Computed values

- InGaS2Te (Cc): AM05 Ga2S2Te–In2S2Te mixing energy (I41md endmembers as reference) -0.512 meV/atom